Computed values

Q: What does TASK give for a Ga vacancy near the GaAs(110)/HfO2 interface (3.3 Å into the GaAs from interface 2, lower (110) GaAs surface against HfO2, 4 As nearest neighbours) (remark: one site in one model; a metastable level in HSE06; the defect moves or rebonds away from this site; the same calculation in HSE06 missed its lab check)?
A: The trap energy E_T − E_V for the +1/0 transition, with respect to the GaAs valence band is 0.52 eV.